Calculations on AlNbO4 [F-43m] with SOGGA yield an atomic volume of 23.6 Å3/atom.
With PBEsol, we obtain for ordered Mg₀.₅Zn₀.₅Ag [No. 225] (remark: without LO-TO splitting) a top zone-centre optical mode of 248 cm-1.
Calculations on BaPdSbO6 [P312] with r2SCAN yield an atomic volume of 15.5 Å3/atom.
With PBEsol, we obtain for VCrB₂ [No. 38] (at 2.5 GPa) an atomic volume of 8.4 Å3/atom.